Calculated properties

Crystal; System; Method; Remark; Thermochemical threshold at 0 K [eV]
the gas-phase dissociative ionization e⁻ + CuMe2 → CuMe + CH3⁺ + 2 e⁻; -; B2GP-PLYP-D3(BJ)//ωB97X-D3(BJ); "not checked against measurements; the double hybrid and the other functionals disagree"; 10.18
the gas-phase dissociative electron attachment e⁻ + NMe2 → NMe + CH3⁻; parent molecule: dimethylaminyl radical; PBE0-D3(BJ)//ωB97X-D3(BJ); not checked against measurements; 3.12